HSE06 (partly with r2SCAN force constants) + T-matrix and Boltzmann transport run on IGZO (space group R3m, No. 160), Co_In center, RTA, T = 300 K, defect concentration 1×10²⁰ cm⁻³, charge state 0, ordered model (remark: the same calculation in r2SCAN missed its lab check; the real, disordered material conducts heat much less well) finished: phonon mean free path (below which 50% of the heat is carried) = 160 nm